| crystal | case | theory | remark | infrared intensity lost (per cell, as that of one line of the same height) [km/mol] |
|---|---|---|---|---|
| OH-terminated α-cristobalite SiO2(101) with 4.9 single Si-OH groups per nm² | loss peak (mostly the O-H stretch of hydrogen-bonded OH bonded to Si) in the infrared difference spectrum (after less before, reacting groups only, field normal to the surface, 20 cm-1 line width) of the step Hf-O-H* + SiMe3(NMe2) → Hf-O-SiMe3* + HNMe2 (earlier: HfCl4 binds at O-H and loses Cl as HCl, then H2O replaces the grafted group's Cl with OH, releasing HCl (three times)), simulation cell of 1.6 nm² | r2SCAN+rVV10 | not checked against measurements; the product may have lower forms | 190 |